First-principles data

Task: estimate the optB88-vdW//rev-vdW-DF2 result for MoF3 adsorbed on Si-terminated Mo5Si3(110) (remark: the same calculation in rev-vdW-DF2 missed its lab check on binding energies).
Answer: harmonic Gibbs free energy of adsorption at 10 Pa and 200 °C -1.87 eV, harmonic Gibbs free energy of adsorption at 10 Pa and 300 °C -1.58 eV and harmonic Gibbs free energy of adsorption at 10 Pa and 400 °C -1.29 eV

Task: estimate the rev-vdW-DF2 result for HCl(ads) on hex. MoSi2(10-11) (Si-term.) (remark: this method missed its lab check on binding energies; some starts fell apart, so it may be short-lived).
Answer: harmonic Gibbs free energy of adsorption at 10 Pa and 200 °C 0.70 eV, harmonic Gibbs free energy of adsorption at 10 Pa and 300 °C 0.89 eV and harmonic Gibbs free energy of adsorption at 10 Pa and 400 °C 1.08 eV

Task: estimate the rev-vdW-DF2 result for CH3NCH2 adsorbed on the Al/Ni-terminated NiAl(110) surface (remark: this method missed its lab check on binding energies).
Answer: harmonic Gibbs free energy of adsorption at 10 Pa and 200 °C 0.22 eV, harmonic Gibbs free energy of adsorption at 10 Pa and 300 °C 0.49 eV and harmonic Gibbs free energy of adsorption at 10 Pa and 400 °C 0.76 eV

Task: estimate the RPBE//rev-vdW-DF2 result for MoOCl4 adsorbed on Si-terminated Mo3Si(110) (remark: the same calculation in rev-vdW-DF2 missed its lab check on binding energies).
Answer: harmonic Gibbs free energy of adsorption at 10 Pa and 200 °C -0.21 eV, harmonic Gibbs free energy of adsorption at 10 Pa and 300 °C 0.08 eV and harmonic Gibbs free energy of adsorption at 10 Pa and 400 °C 0.36 eV

Task: estimate the r2SCAN+rVV10//rev-vdW-DF2 result for HF(ads) on Rh(211) (remark: the same calculation in rev-vdW-DF2 missed its lab check on binding energies; the slab's lower magnetic state isn't used).
Answer: harmonic Gibbs free energy of adsorption at 10 Pa and 200 °C 0.50 eV, harmonic Gibbs free energy of adsorption at 10 Pa and 300 °C 0.69 eV and harmonic Gibbs free energy of adsorption at 10 Pa and 400 °C 0.88 eV

Q: What does rev-vdW-DF2 give for HCN(ads) on Ru(10-15) (remark: this method missed its lab check on binding energies)?
A: The harmonic Gibbs free energy of adsorption at 10 Pa and 200 °C is -1.43 eV, the harmonic Gibbs free energy of adsorption at 10 Pa and 300 °C is -1.17 eV and the harmonic Gibbs free energy of adsorption at 10 Pa and 400 °C is -0.91 eV.

Task: estimate the r2SCAN+rVV10//rev-vdW-DF2 result for Al(CH3)2F on Al-terminated γ-TiAl(110) (remark: the same calculation in rev-vdW-DF2 missed its lab check on binding energies; the slab's lower magnetic state isn't used).
Answer: harmonic Gibbs free energy of adsorption at 10 Pa and 200 °C -0.27 eV, harmonic Gibbs free energy of adsorption at 10 Pa and 300 °C 0.01 eV and harmonic Gibbs free energy of adsorption at 10 Pa and 400 °C 0.29 eV

Q: What does r2SCAN+rVV10//rev-vdW-DF2 give for Mo((CH3)3CN)2(N(CH3)2)2 adsorbed on Mo(111) (remark: the same calculation in rev-vdW-DF2 missed its lab check on binding energies; some starts fell apart, so it may be short-lived)?
A: The harmonic Gibbs free energy of adsorption at 10 Pa and 200 °C is -3.68 eV, the harmonic Gibbs free energy of adsorption at 10 Pa and 300 °C is -3.27 eV and the harmonic Gibbs free energy of adsorption at 10 Pa and 400 °C is -2.86 eV.